Calculated properties

formula, case, functional, remark, quadrupole coupling C_Q of ¹⁷O [MHz], field-gradient asymmetry η
amorphous InGaZnO4, "O atom (bonded to 1 In, 1 Ga and 1 Zn; 2.63 Å from the defect) at interstitial H (charge -1; as a hydroxyl; nearest metals In at 2.6 Å, Zn at 2.6 Å, Ga at 2.7 Å, In at 2.7 Å and In at 2.7 Å)", r2SCAN meta-GGA, "such values missed their lab check; a learned potential made the glass; metals trap two of the electrons, and in HSE06 such forms are almost never as stable as charge +1; the sign means little, as η is near 1", -3.34, 0.96